When phosphorus(III) oxide (P21/c) is calculated with r²SCAN+rVV10 shifted to the HSE06 gap, the direct absorption edge (α = 1 μm⁻¹) is 4.91 eV, the calculated excess of the optical onset over the energy gap is 0.15 eV, the direct absorption edge (α = 10 μm⁻¹) is 5.14 eV, the direct absorption coefficient at 589 nm is 0.00 per μm and the limiting efficiency of a 0.5-micrometre-thick solar cell based on the direct absorption spectrum is 0.0 %.

We ran r²SCAN shifted to the HSE06 gap on Ca5Zr3F22 (P21212) and found that its refractive index at 589 nm for light polarized along a is 1.57, its refractive index for 589 nm light polarised parallel to the b-axis is 1.55 and its n_c(589 nm) is 1.54.

We ran DFT-r2SCAN on Rb2TbGaSi4O12 (C2/c) and found that its E_form is -2.96 eV/atom.

We ran DFT-r2SCAN on TiFe4Al3 (P4/mmm) and found that its mean net atomic charge of Ti from Bader analysis is 1.34 e, its mean net atomic charge of Fe from Bader analysis is -1.56 e and its mean net atomic charge of Al from Bader analysis is 1.64 e.

When LaRuPtGe2 (P4/nmm) is calculated with DFT-r2SCAN, the Pt 5d orbital occupancy per atom is 8.9, the band center ε_5d − E_F of occupied Pt states is -3.96 eV, the Ge 4s orbital occupancy per atom is 1.4, the band center ε_4s − E_F of occupied Ge states is -9.06 eV, the Ge 4p orbital occupancy per atom is 2.7 and the band center ε_4p − E_F of occupied Ge states is -3.54 eV.

We ran r²SCAN+rVV10 shifted to the HSE06 gap on AgSnAsSe3 (P21/m) and found that its long-wavelength refractive index is 4.27, its optical dielectric constant is 18.3, its refractive index n (λ = 589 nm) is 5.25, its birefringence Δn at long wavelengths is 1.065, its birefringence at 589 nm is 1.651 and its direct absorption edge (α = 1 μm⁻¹) is 1.03 eV.

We ran DFT-r2SCAN on CaCu9Sn2 (P4/mbm) and found that its V_zz(Ca) is -1.35 ×10²¹ V/m², its (V_xx − V_yy)/V_zz at the Ca site is 0.00, its absolute value of the nuclear quadrupole coupling constant of calcium is 1.33 MHz, its highest Ca NQR frequency is 0.285 MHz, its V_zz(Sn) is -4.84 ×10²¹ V/m² and its (V_xx − V_yy)/V_zz at the Sn site is 0.72.

We ran DFT-r2SCAN on Ni8RuS8 (Fm-3m) and found that its shortest Ni–S distance is 2.13 Å and its shortest Ru–S distance is 2.39 Å.

When Hf2Co2Ir2InGa (P-4m2) is calculated with DFT-r2SCAN, the density of states at the Fermi level with spin-orbit coupling is 0.28 per eV per atom.

When YRhBi (F-43m) is calculated with DFT-r2SCAN, the position of the reflectivity dip is 570 nm and the dip reflectance is 32 %.

When CaTb2Te4 (P2/m) is calculated with r²SCAN+rVV10, the valence-band hole effective mass at an angle of 4° to a is 0.42 m₀, the b-axis hole effective mass is 0.45 m₀ and the hole effective mass at 4° from the c* axis is 0.91 m₀.

We ran DFT-r2SCAN on AgAu14Sn (P4/mmm) and found that its imaginary part of the dielectric constant due to interband transitions at 3 eV is 9.1 and its imaginary part of the dielectric constant due to interband transitions at 5 eV is 4.6.

We ran r²SCAN+U on BaLuCo4O7 (Pna21) and found that its V_zz(Ba) is 6.05 ×10²¹ V/m², its (V_xx − V_yy)/V_zz at the Ba site is 0.74, its absolute value of the nuclear quadrupole coupling constant of barium is 34.5 MHz, its highest Ba NQR frequency is 18.8 MHz, its V_zz(Lu) is 7.64 ×10²¹ V/m² and its (V_xx − V_yy)/V_zz at the Lu site is 0.99.

We ran DFT-r2SCAN on MnFePd6 (P4/mmm) and found that its E_form is -0.26 eV/atom.

We ran DFT-r2SCAN on Pt7ZnBi2P2 (I4/mmm) and found that its plasma frequency is 4.32 eV, its v_F,rms is 4.96 ×10⁵ m/s, its ρ_0λ product is 15.2 ×10⁻¹⁶ Ω m², its lowest free-carrier plasma energy is 3.16 eV, its plasma frequency along the direction where it is highest is 4.79 eV and its best-axis ρλ is 12.7 ×10⁻¹⁶ Ω m².

When LaIrCuAl5 (Imm2) is calculated with DFT-r2SCAN, the density of states at the Fermi level with spin-orbit coupling is 0.32 per eV per atom and the E_coh (SOC) is 4.66 eV/atom.